First-principles data

Crystal & System & Functional & Remark & Total in-plane IR intensity per cell (both components added) [km/mol] \\
\hline
amorphous SiO₂ surface with 4.1 OH groups per nm² & band of the antisymmetric C-H stretch of CH2 bonded to C and N (2 modes per cell) at the reacting site after the step O-H* + SiMe3(NEt2) → O-SiMe2(NEt2)* + CH4, A_cell = 1.5 nm² & DFT-PBEsol & not checked against measurements; one small patch, and a learned potential made the glass; the product may have lower forms; rough, from few k-points & 8.0 \\